Calculated properties

## hydroxylated monoclinic HfO2(-111), with 2.3 terminal OH and 2.3 bridging OH per nm², Hf atom (bonded to 4 O, and to 2 O of the surface) of intact adsorbed Hf(OiPr)4, coverage 0.57 per nm²
r²SCAN on r²SCAN+rVV10 geometries results
Hf Bader charge (ground state): 2.62 e
Hf Bader charge (core-hole state, incl. hole charge): 2.77 e
ΔN_Bader of the adsorbate (core-hole state minus ground state, overestimates charge transfer): 0.27